DFT results

Formula & Symmetry & System & Functional & Remark & Isotropic ²⁹Si hyperfine coupling a [MHz] & Axial ²⁹Si hyperfine coupling b (A∥ = a + 2b) [MHz] \\
\hline
4H-SiC & P63mc & interstitial Pt, 4H polytype, charge +1, spin 1/2, about C1 symmetry, nucleus: Si with 4 C at 1.85 to 1.93 Å and 1 Pt at 2.53 Å, 1.87 Å from the atom with the most spin & PBEsol on HSE06 geometries & the isotropic part lacks core polarization & 9.46 & 0.60 \\
silicon (Si) & - & Au–Cr complex ($\mathrm{Au_{Si}}$–$\mathrm{Cr_{i}}$), charge +1, spin 1, about C3v symmetry, nucleus: Si with 4 Si at 2.36 Å, 6.1 Å from the atom with the most spin, mean of 6 alike & r2SCAN on HSE06 geometries & may be spin-contaminated; the isotropic part lacks core polarization & 8.54 & 1.59 \\